interstitial O near the interface of orthorhombic HfO2(100) on amorphous SiO2, 1.2 Å into the amorphous SiO2 from interface 1, bonded to 2 O at charge +2, bonded to 1 Hf + 1 Si at charge -2 by r2SCAN meta-GGA (remark: one site in one model; shallow levels aren't counted; includes a wider rearrangement of the stack; the defect moves or rebonds away from this site; its depth differs with its charge) => stable charge state with the Fermi level at the VBM of orthorhombic HfO2 1 e, stable charge state (EF at CBM of orthorhombic HfO2) -2 e